Q: What does PBEsol on HSE06 geometries give for As on N's site next to Fe on Ga's site in wurtzite GaN (space group P63mc) (charge +2, spin 5/2, about Cs symmetry, nucleus: Ga with 4 N at 1.95 to 1.96 Å, 5.81 Å from the atom with the most spin) (remark: a state with opposed spins is lower; not HSE06's ground state; not a gapped ground state in this method)?
A: The ⁶⁹Ga quadrupolar coupling constant C_Q is 3.48 MHz and the net spin within the atom's Voronoi cell is 0.000 electrons.